Calculated properties

zirconium substituting for aluminum near the interface of amorphous ZrO2 on amorphous Al2O3, at a depth of 1.0 Å in amorphous Al2O3 from interface 1, 5-fold coordinated by O by HSE06 hybrid DFT (remark: one site in one model; a metastable level; the glass itself may hold the carrier; not converged with the cell's size; this method missed its lab check; includes rebonding) → vertical level above valence band of amorphous ZrO2 (charge -1 to 0) 3.19 eV, relaxation energy after the vertical transition (charge -1 to 0) 1.26 eV, mass-weighted displacement ΔQ between the charge states (0/-1) 5.8 amu^½ Å